DFT results

formula, symmetry, measured, theory, result
NbNiB2, Pnma, -, DFT-r2SCAN, crystallographic density D_x 7.48 g/cm3; cohesive energy E_c 6.53 eV atom⁻¹; electronic DOS g(E_F) 0.428 per eV per atom
sodium lutetium fluoride (NaLuF4), I4_1/amd, -, DFT-r2SCAN, crystallographic density D_x 6.05 g/cm3; energy relative to competing phases 18 meV atom⁻¹; cohesive energy E_c 5.42 eV atom⁻¹
yttrium scandate (YScO3), Ibca, "YScO3 (perovskite, Pnma): density 4.931 g/cm³ (from unit-cell volume)", DFT-r2SCAN, crystallographic density D_x 4.51 g/cm3; energy relative to competing phases 38 meV atom⁻¹; cohesive energy E_c 7.16 eV atom⁻¹
PuY2Lu2, R-3m, -, DFT-PBE, crystallographic density D_x 8.50 g/cm3; energy relative to competing phases 49 meV atom⁻¹; cohesive energy E_c 3.97 eV atom⁻¹; electronic DOS g(E_F) 2.10 per eV per atom